First-principles data

compound, space group, case, theory, remark, result, experiment
defect chalcopyrite CdAl2Te4, -, -, DFT-PBEsol, -, E_form -0.41 eV atom⁻¹, -
trigonal Ga5AlP4As2, "P3m1, no. 156", -, DFT-r2SCAN, -, electron effective mass m* 0.25 m0, -
Ta2Cr, P4/nmm, -, DFT-r2SCAN, without LO-TO splitting, highest Γ-point phonon frequency 302 cm-1, -
trigonal Pb2ZnSSe2, "P3m1, no. 156", -, PET-MAD-S 1.6 (machine-learned potential), -, V/N 31.3 Å3/atom, -
Ga4NP2As, Cm, -, DFT-r2SCAN, -, frequency of the lowest Γ-point optical mode (negative values denote imaginary frequencies) 78.28 cm-1, -
cubic Li-Zr-Pd-In compound LiZrPdIn, "F-43m, no. 216", -, DFT-r2SCAN, -, V/N 17.2 Å3/atom, -
tetragonal Mg2Rh2P (magnesium rhodium phosphide), "P4/mbm, no. 127", -, PBEsol+DMFT, -, largest long-lived d-shell local moment in the paramagnetic state 0.045 μB; largest instantaneous d-shell moment m_inst 1.068 μB; mass enhancement m*/m 1.062, -
trigonal ZrSnSe3Te, "P3m1, no. 156", -, DFT (LDA), -, electronic DOS in a window of about ±0.2 eV centered on the Fermi energy 0.266 states/eV per atom, -
Rh3Al, P4/mbm, on the lattice of Pd3Al, DFT-HSE06, -, electronic DOS in a window of about ±0.4 eV centered on the Fermi energy 0.567 states/eV per atom, -
SiC, P-6m2, -1% uniaxial strain along [0001], DFT-HSE06, -, computed Eg^dir 2.791 eV, "unstrained SiC (3C, F-43m): smallest direct gap = 6.0 eV (298 K)"
CsPbInCl6, P312, -, AM05, -, arithmetic mean of the Voigt and Reuss shear moduli 3.98 GPa; Young's modulus E in the Hill approximation 10.70 GPa; elastic constant C11 22.57 GPa; elastic constant C12 14.82 GPa; elastic constant C13 7.23 GPa, -
tetragonal Li2HgI4 (lithium mercury iodide), "I-42m, no. 121", at 0.5 gigapascals, DFT-r2SCAN, -, V/N 35.9 Å3/atom, -
trigonal ordered BeCd0.5Zn0.5O2, "P3m1, no. 156", -, GAM, -, frequency of the lowest Γ-point optical mode (negative values denote imaginary frequencies) 49.14 cm-1, -
monoclinic ordered BaAuAgSn0.5Ge1.5, "C2, no. 5", -, PET-OMat-S (machine-learned potential), -, E_form -0.45 eV atom⁻¹, -
Mo4SSe5Te2, Pm, -, r²SCAN+rVV10, -, reciprocal of the direction-averaged inverse hole effective mass 1.205 m0, -
tetragonal Hf-Ir-Zn compound HfIr2Zn, "P4/mmm, no. 123", -, DFT-r2SCAN, -, electronic DOS in a window of about ±0.2 eV centered on the Fermi energy 0.189 states/eV per atom; mean Fermi velocity ⟨vF⟩ 5.997 10⁵ m/s; direction-averaged Drude plasma frequency 3.699 eV; ωp (basal plane) 3.459 eV; Drude ħω_p (c-axis component) 4.137 eV; (ρλ)_avg over directions 24.96 10⁻¹⁶ Ω m², -